{"compound": "CsAg2Cl2I", "space_group": "P21/m", "method": "r2SCAN", "V/N [Å3/atom]": 33.3}
{"compound": "CrAu₅", "space_group": "Cmmm", "system": "(001) biaxial strain, ε = -1.5%", "method": "LDA", "near-Fermi-level density of states (DOS, window half-width ≈ 0.4 eV) [states/eV per atom]": 0.463, "maximum atom-resolved spin moment [μB]": 3.557}
{"compound": "GaNbO4", "space_group": "I-4", "method": "HSE06", "remark": "doubtful: it includes the strain energy of another functional's geometry", "E − E(C2/m) [meV atom⁻¹]": 41.40}
{"compound": "CaPd₃Ge", "space_group": "P4mm", "method": "PBEsol", "bulk modulus B0 [GPa]": 111}
{"compound": "LiCaCoH6", "space_group": "F-43m", "method": "MACE-MPA-0 (machine-learned potential)", "ΔEf [eV/atom]": -0.49}
{"compound": "RbMgCl₃", "space_group": "Pm3̄m", "method": "PBEsol+D3", "remark": "without LO-TO splitting", "highest optical phonon frequency at Γ [cm⁻¹]": 292}
{"compound": "BaTiAs₂O₈", "space_group": "P3̄", "method": "DD-r2SCANH+SOC", "computed bandgap [eV]": 6.08}
{"compound": "Ta₂Cu₃IrAl₂", "space_group": "P4mm", "method": "MACE-MPA-0 (machine-learned potential)", "bulk modulus B0 [GPa]": 174}
{"compound": "SrCa2O3", "space_group": "P-3m1", "system": "at 6 GPa", "method": "HSE06", "computed bandgap [eV]": 4.93}
{"compound": "Zr₄C₃P", "space_group": "Pm3̄m", "method": "PBEsol", "bulk modulus B0 [GPa]": 204}
{"compound": "CdCo2O3", "space_group": "P3m1", "method": "LDA+U", "remark": "not the ground state", "near-Fermi-level density of states (DOS, window half-width ≈ 0.2 eV) [states/eV per atom]": 0.132, "spin polarization near EF [%]": -11.58, "maximum atom-resolved spin moment [μB]": 2.569}
{"compound": "LiNi₂P₂", "space_group": "I4/mmm", "system": "(001) biaxial strain, ε = +1.5%", "method": "r2SCAN+rVV10", "near-Fermi-level density of states (DOS, window half-width ≈ 0.2 eV) [states/eV per atom]": 0.478}
{"compound": "half-Heusler HfPtGe", "space_group": "F-43m", "system": "+3.6% uniaxial strain along [001]", "method": "optB88-vdW", "V/N [Å3/atom]": 19.9}
{"compound": "Cu₂CdPbS₄", "space_group": "I4̄2m", "method": "r2SCAN", "near-Fermi-level density of states (DOS, window half-width ≈ 0.2 eV) [states/eV per atom]": 0.209}
{"compound": "Sc₂CuZn₃", "space_group": "R3̄m", "method": "r2SCAN", "near-Fermi-level density of states (DOS, window half-width ≈ 0.2 eV) [states/eV per atom]": 0.590, "direction-averaged Drude plasma frequency [eV]": 4.285, "in-plane Drude plasma frequency [eV]": 4.357, "c-axis Drude plasma frequency [eV]": 4.137, "ρ × λ (directional average) [10⁻¹⁶ Ω m²]": 13.47, "in-plane ρλ product [10⁻¹⁶ Ω m²]": 13.16}
{"compound": "Mn₂Pd₃Cu", "space_group": "P4/mmm", "method": "r2SCAN", "remark": "doubtful: it relaxed to a cell whose proportions differ from the given one's by over 8%", "ΔEf [eV/atom]": -0.41}
{"compound": "Sn₅GeSi₃C", "space_group": "Cm", "method": "r2SCAN", "smallest first-neighbour distance of carbon [Å]": 2.219, "longest C bond length in the first coordination shell [Å]": 2.371}
{"compound": "ZnSc₂HfO₆", "space_group": "R3̄", "method": "TM", "ΔEf [eV/atom]": -3.06}
{"compound": "Sr₂IrGa", "space_group": "R3m", "method": "PBEsol", "in-plane ρλ product [10⁻¹⁶ Ω m²]": 21.11, "ρ0λ along c [10⁻¹⁶ Ω m²]": 22.37, "isotropic Poisson ratio (VRH)": 0.356, "speed of sound (longitudinal, polycrystalline) [km/s]": 2.660, "transverse elastic wave velocity in the polycrystal [km/s]": 1.257, "θD from the mean sound velocity [K]": 132.9}
{"compound": "Li2PbBr4", "space_group": "C2/m", "method": "AM05", "computed minimum direct energy gap [eV]": 3.340}
{"compound": "ZnPd₂Cu", "space_group": "Fm3̄m", "method": "HSE06", "computed bandgap [eV]": 0.00}
{"compound": "VMo2W3", "space_group": "P4/mmm", "system": "on the lattice of VNb2W3", "method": "HSE06", "near-Fermi-level density of states (DOS, window half-width ≈ 0.2 eV) [states/eV per atom]": 0.378}
{"compound": "In₄NPAs₂", "space_group": "P4̄2m", "method": "PBEsol", "bulk modulus B0 [GPa]": 71}
{"compound": "Ta₂CrMn₂Co", "space_group": "C2/m", "method": "WC", "remark": "doubtful: it includes the strain energy of another functional's geometry", "ΔEf [eV/atom]": -0.23}